Simulation summary

monoclinic SnGeSb2TeSe4 (space group Cm) was studied in GGA-PBE, where its energy of formation equals -0.2 eV/atom.

orthorhombic ordered Sn0.5Ge0.5S (space group Pmc2_1) was studied in PET-OMAD-S (machine-learned potential) (remark: doubtful: it includes the strain energy of another functional's geometry), where its energy of formation equals -0.4 eV/atom.

Within SevenNet-0 (machine-learned potential), orthorhombic MoGeSi (space group Cmcm) is found to have an energy of formation of -0.4 eV/atom.

Si2CO6 (space group C2) was studied in DFT-LDA (remark: doubtful: it includes the strain energy of another functional's geometry), where its energy of formation equals -2.4 eV/atom.

orthorhombic IrMoO5 (space group Amm2) was studied in r2SCAN meta-GGA (remark: doubtful: it includes the strain energy of another functional's geometry), where its energy of formation equals -1.4 eV/atom.

Within PBE+D3(BJ), HfTaSe2Te2 (space group Pm) is found to have an energy of formation of -0.8 eV/atom.

Within MACE-MPA-0 (machine-learned potential), monoclinic Al2InB3N6 (space group Cm) is found to have an energy of formation of -0.8 eV/atom.

orthorhombic Sr2Ge (space group Pnma) was studied in GGA-PBE, where its energy of formation equals -0.5 eV/atom.

orthorhombic ordered YSc0.5AlIn1.5N4 (space group Cmm2) was studied in optB88-vdW (remark: doubtful: it includes the strain energy of another functional's geometry), where its energy of formation equals -0.9 eV/atom.

trigonal ordered In0.75Ga0.25Te0.5Se0.5 (space group P3m1) was studied in PBE+D3(BJ), where its energy of formation equals -0.4 eV/atom.

Within GGA-PBE, SnSiO4 (space group I41/a) is found to have an energy of formation of -2.0 eV/atom.

Within GGA-PBEsol, monoclinic Sn2Sb2Se2Te3 (space group Cm) is found to have an energy of formation of -0.2 eV/atom.